At the SOGGA level, BaCaIrGa in R3m shows a density of states within about 0.2 eV of the Fermi level of 0.787 states/eV per atom and a mean Fermi velocity of 2.654 10⁵ m/s.